Q: What does DFT-r2SCAN give for ordered In0.5Ga0.5MnO3 (R3, rhombohedral)?
A: The largest local magnetic moment (spin contribution) is 4.123 Bohr magnetons.

Task: estimate the HISS result for FeCa6N5 (P6_3/mcm, hexagonal).
Answer: largest local magnetic moment (spin contribution) 2.650 Bohr magnetons

Q: What does r²SCAN+rVV10 give for BiFeAl2O6 (R3) (remark: not the ground state)?
A: The largest local magnetic moment (spin contribution) is 4.030 Bohr magnetons.

Task: estimate the DFT-HSE06 result for the (100) surface of UOS (P4/nmm) (3.7 Å film).
Answer: largest local magnetic moment (spin contribution) 1.663 Bohr magnetons

Task: estimate the DFT-r2SCAN result for VScO3 (R-3, rhombohedral).
Answer: largest local magnetic moment (spin contribution) 1.628 Bohr magnetons

Q: What does HISS give for Pb replacing Ag in a sheet of HfAg2Cl6 (substitution level 1/8)?
A: The largest local magnetic moment (spin contribution) is 0.134 Bohr magnetons.

Task: estimate the WC result for a (110)-oriented arsenopyrite-type FeAsTe surface (film thickness 8.2 Å).
Answer: largest local magnetic moment (spin contribution) 2.882 Bohr magnetons

Q: What does r²SCAN+rVV10 give for the (010) surface of Ag2Cr2SiS6 (C2/m) (5.1 Å film) (remark: not the ground state)?
A: The largest local magnetic moment (spin contribution) is 3.059 Bohr magnetons.

Q: What does PBEsol+SOC give for a (10-10)-oriented PbAgSm surface (P6_3mc, hexagonal) (film thickness 4.2 Å)?
A: The largest local magnetic moment (spin contribution) is 5.552 Bohr magnetons and the largest orbital moment magnitude on any atom is 1.958 Bohr magnetons.

Task: estimate the HSE12s result for Ru substituting for Nb in KNaLaNbO5 (P4/nmm) (1 in 4) (remark: doubtful: differences from other cells or methods may come from unequal k-meshes, smearings or other settings).
Answer: largest local magnetic moment (spin contribution) 1.696 Bohr magnetons

Task: estimate the HISS result for CoRhF6 (R-3).
Answer: largest local magnetic moment (spin contribution) 2.707 Bohr magnetons

Task: estimate the MGGAC result for P substituting for Se (next to 2 Hf and 1 V) in Hf2ZrV2Se10 (C2/m) (5% P).
Answer: largest local magnetic moment (spin contribution) 1.581 Bohr magnetons

Q: What does DFT-r2SCAN give for the (110) surface of FeBiO4 (I41md) (4.8 Å film)?
A: The largest local magnetic moment (spin contribution) is 2.166 Bohr magnetons.

Task: estimate the r²SCAN+rVV10 result for Mn replacing Hf in cotunnite hafnium oxide (Pnma, orthorhombic) (substitution level 1/8) (remark: doubtful: differences from other cells or methods may come from unequal k-meshes, smearings or other settings).
Answer: largest local magnetic moment (spin contribution) 2.696 Bohr magnetons

Task: estimate the EV93 result for Co2Ag2TeO6 (C2/m, monoclinic).
Answer: largest local magnetic moment (spin contribution) 2.611 Bohr magnetons and median energy of optical transitions 5.666 eV

Q: What does DFT-HSE06 give for a (11-20)-oriented Al6Cu3Mn surface (P3m1, trigonal) (film thickness 6.1 Å)?
A: The largest local magnetic moment (spin contribution) is 4.125 Bohr magnetons.